* manganese beryllium selenide MnBeSe2 [I-42d], keeping the MgBeSe2 lattice: r2SCAN magnetization M 1.25 μB per atom
* Mn3AsCl2Br [Pm], -0.5% biaxial strain in the (010) plane: HSE06 magnetization M 2.14 μB per atom
* Mn-Co-In compound MnCo2In3 [P4/mmm]: AM05 magnetization M 0.43 μB per atom
* vanadium gallium fluoride VGaF3 [Pm-3m], -2% (001) biaxial strain: PBEsol magnetization M 0.00 μB per atom
* scandium vanadium telluride Sc7V2Te2 [Imm2]: optPBE-vdW magnetization M 0.37 μB per atom
* Mn-Co-Ir compound Mn4CoIr3 [I4/mmm]: LDA magnetization M 1.93 μB per atom
* Fe-Ir-Al compound FeIr6Al [P4/mmm], 120° magnetic spiral: LDA (remark: doubtful) magnetization M 0.00 μB per atom
* manganese iron silicide MnFe2Si [Fm-3m], (001)-plane biaxial strain: +3%, cell clamped out of plane: LDA magnetization M 0.75 μB per atom; vs measured: unstrained MnFe2Si (L2_1, Fm-3m): saturation moment per atom = 0.583 μB
* CrFe2Ni5 [I4/mmm], -3% biaxial strain in the (001) plane, other dimensions held: PBEsol (remark: doubtful) magnetization M 0.63 μB per atom
* Sm2CN2O2 [P-3m1]: PBEsol+SOC magnetization M 1.42 μB per atom
* Ce-Ir-Sn compound CeIrSn3 [I4mm]: LDA magnetization M 0.17 μB per atom
* GdAgO2 [P63/mmc]: PBEsol magnetization M 1.75 μB per atom
* molybdenum gold selenide Mo2AuSe4 [Fd-3m], keeping the Cr2AuSe4 lattice: r2SCAN+SOC magnetization M 0.70 μB per atom
* Ta-Fe-Co compound Ta2FeCo2 [Immm]: PBEsol magnetization M 0.36 μB per atom
* Hf5CrN6 [C2/m]: PBEsol (remark: not the ground state; doubtful) magnetization M 0.20 μB per atom
* barium iron tin oxide Ba3FeSn2O9 [P-3m1]: AM05 magnetization M 0.27 μB per atom